First-principles data

## tellurium adatom on a free-standing trigonal-prismatic (2H) WS2 monolayer
r²SCAN+rVV10 results
remark: not checked against measurements
binding energy of the free neutral atom to the sheet (positive if bound): 0.88 eV

## intralayer interstitial C in free-standing monolayer MoS2 (2H phase)
rev-vdW-DF2 results
remark: the same atoms are lower as another defect; not checked against measurements
binding energy of the free neutral atom to the sheet (positive if bound): 3.11 eV

## intralayer interstitial Co in free-standing monolayer WSe2 (2H phase)
r²SCAN+rVV10 results
remark: the same atoms are lower as another defect; not checked against measurements
binding energy of the free neutral atom to the sheet (positive if bound): 1.58 eV

## Ni adatom on free-standing penta-PdSe2 monolayer
rev-vdW-DF2 results
remark: depends on the cell's size; its spin or shape changed in this method; not checked against measurements
binding energy of the free neutral atom to the sheet (positive if bound): 3.52 eV